{"formula": "In₂ScY₂", "sg": "P4/mbm", "case": "(100) surface plane, 11.7-Å-thick slab", "xc": "BEEF-vdW", "work function [eV]": 3.49}
{"formula": "Ga₆N₃P₂As", "sg": "Pm", "case": "neutral N vacancy (site 2 of 3), vs. pure elements, 24 atoms/cell", "xc": "PET-OMAD-S (machine-learned potential)", "formation energy [eV]": 2.29}